First-principles data

Crystal, Symmetry, Method, Result
Cs₄Rb₂Zn₂O₅, "Cm, No. 8", r2SCAN, nearest-neighbour bond length d(Zn–O) 1.88 angstrom; nearest-neighbour bond length d(Rb–O) 2.82 angstrom; nearest-neighbour bond length d(Cs–O) 2.85 angstrom
KCuSe₃, "C2/c, No. 15", r2SCAN+rVV10, nearest-neighbour bond length d(Cu–Se) 2.44 angstrom; nearest-neighbour Se–Se distance 2.52 angstrom; nearest-neighbour bond length d(K–Se) 3.26 angstrom
Ba₅Sb₂OSe, "P4/mmm, No. 123", r2SCAN+rVV10, nearest-neighbour bond length d(Ba–O) 2.58 angstrom; nearest-neighbour bond length d(Ba–Se) 3.13 angstrom; nearest-neighbour bond length d(Ba–Sb) 3.64 angstrom
ordered AgIn₀.₂₅Ga₀.₇₅, "Imm2, No. 44", r2SCAN, nearest-neighbour bond length d(Ag–Ga) 2.60 angstrom; nearest-neighbour Ga–Ga distance 2.67 angstrom; nearest-neighbour bond length d(Ag–In) 2.85 angstrom
EuMg2OsH8, P-3m1, r2SCAN, nearest-neighbour bond length d(Os–H) 1.69 angstrom; nearest-neighbour bond length d(Mg–H) 1.92 angstrom; nearest-neighbour bond length d(Eu–H) 2.62 angstrom
CaRhIr, "Imma, No. 74", r2SCAN, nearest-neighbour Ir–Ir distance 2.60 angstrom; nearest-neighbour bond length d(Rh–Ir) 2.66 angstrom; nearest-neighbour bond length d(Ca–Rh) 3.07 angstrom
Sr₃Mn₂ScO₉, "P-3m1, No. 164", r2SCAN+U, nearest-neighbour bond length d(Mn–O) 1.85 angstrom; nearest-neighbour bond length d(Sc–O) 2.05 angstrom; nearest-neighbour bond length d(Sr–O) 2.72 angstrom
KMo₅O₁₃, "P2₁, No. 4", r2SCAN+U, nearest-neighbour bond length d(Mo–O) 1.80 angstrom; nearest-neighbour bond length d(K–O) 2.70 angstrom
MgTi2In2, P4/mbm, r2SCAN, nearest-neighbour bond length d(Ti–In) 2.79 angstrom; nearest-neighbour bond length d(Mg–In) 3.00 angstrom
Y₃PdO, "Cmcm, No. 63", r2SCAN, nearest-neighbour bond length d(Y–O) 2.44 angstrom; nearest-neighbour bond length d(Y–Pd) 2.91 angstrom
Ba₈IrF₂, "C2/m, No. 12", r2SCAN+rVV10, nearest-neighbour bond length d(Ba–F) 2.55 angstrom; nearest-neighbour bond length d(Ba–Ir) 3.02 angstrom
Sr₄MnN₄, "P-1, No. 2", r2SCAN, nearest-neighbour bond length d(Mn–N) 1.78 angstrom; nearest-neighbour bond length d(Sr–N) 2.42 angstrom
CaLaPd₈B₂, "P6/mmm, No. 191", r2SCAN, nearest-neighbour bond length d(Pd–B) 2.15 angstrom; nearest-neighbour Pd–Pd distance 2.73 angstrom; nearest-neighbour bond length d(Ca–Pd) 3.10 angstrom; nearest-neighbour bond length d(La–Pd) 3.15 angstrom
Li₄Mn₃Ti₃Sn₂O₁₆, "Cm, No. 8", r2SCAN+U, nearest-neighbour bond length d(Li–O) 1.80 angstrom; nearest-neighbour bond length d(Ti–O) 1.92 angstrom; nearest-neighbour bond length d(Mn–O) 1.93 angstrom; nearest-neighbour bond length d(Sn–O) 2.03 angstrom
ZnIn₂S₄, "I-42m, No. 121", r2SCAN, nearest-neighbour bond length d(Zn–S) 2.34 angstrom; nearest-neighbour bond length d(In–S) 2.48 angstrom
Cu₂OSe, "Cmcm, No. 63", r2SCAN, nearest-neighbour bond length d(Cu–O) 1.88 angstrom; nearest-neighbour bond length d(Cu–Se) 2.37 angstrom